Q: What does ωB97M-V/SMD//B3LYP-D4 give for the third transition state in the aqueous cleavage of the Ge-O bond of Ge(SiH3)3-OH (a cluster model of SiGe) by F⁻ (3 further explicit waters, etchant at 1 mol/L, associative path; at this point: Ge-O breaks and H transfer)?
A: The WBI(Ge–O_leaving) is 0.16, the IAO charge on the central Ge atom is 0.37 e and the IAO partial charge of the leaving oxygen atom is -0.80 e.

Q: What does ωB97M-V/SMD//B3LYP-D4 give for the first transition state in the aqueous cleavage of the Ge-O bond of Ge(GeH3)2(OH)-OGeH3 (a cluster model of germanium's native oxide) by HCl (3 further explicit waters, etchant at 1 mol/L, its parts already together, associative path; at this point: Ge-Cl forms and H transfer)?
A: The WBI(Ge–O_leaving) is 0.58, the IAO charge on the central Ge atom is 0.86 e, the IAO partial charge of the leaving oxygen atom is -0.84 e and the Ge-Cl WBO (bond being formed) is 0.17.

Q: What does ωB97M-V/SMD//B3LYP-D4 give for INT1 for F⁻-mediated Ge–O bond cleavage in Ge(OH)–OGeOH (GeO cluster model) in water (3 further explicit waters, etchant at 1 mol/L, associative path; at this point: adduct)?
A: The WBI(Ge–O_leaving) is 0.72, the IAO charge on the central Ge atom is 0.81 e and the IAO partial charge of the leaving oxygen atom is -0.93 e.

Q: What does ωB97M-V/SMD//B3LYP-D4 give for the first transition state in the aqueous cleavage of the Ge-O bond of Ge(OH)3-OSiH3 (a cluster model of SiGe's oxide) by water (4 further explicit waters, in pure water, associative path; at this point: Ge-O forms)?
A: The WBI(Ge–O_leaving) is 0.71, the IAO charge on the central Ge atom is 1.76 e, the IAO partial charge of the leaving oxygen atom is -0.99 e and the Ge-O WBO (bond being formed) is 0.11.